We ran DFT-PBE on Ta$_{9}$Re$_{4}$Co (P6$_{3}$/mmc) and found that its magnetic moment per atom is 0.00 μ_B/atom. We ran DFT-PBE on InAl$_{2}$P$_{3}$ (P3m1) ([0001]–[1-100] shear strain: +1.2%) (remark: doubtful) and found that its electron effective mass is 0.36 m₀. We ran DFT-PBE on PdAuSn$_{4}$Sb$_{4}$ (C222) and found that its formation enthalpy is -0.04 eV/atom. When K$_{5}$NBr$_{2}$ (P4/mmm) (under 1 GPa pressure) is calculated with DFT-PBE, the theoretical band gap is 0.00 eV. When Gd$_{2}$SiMoO$_{8}$ (I-4) (+0.75% biaxial strain parallel to (001)) is calculated with CHGNet 0.3.0 (machine-learned potential), the energy relative to the unstrained structure is 0.881 meV per atom and the mean biaxial stress (tension positive) is 1.491 GPa. When LiCdSn (P6$_{3}$/mmc) is calculated with DFT-PBEsol, the average volume per atom is 21.8 A^3/atom. We ran AM05 on WGeSi (Amm2) (-1% uniaxial strain along [010]) and found that its average volume per atom is 13.9 A^3/atom. When LiRhO2 (R-3m, No. 166) (on the lattice of LiCoO2) is calculated with DFT-PBEsol, the bulk modulus B is 263 GPa.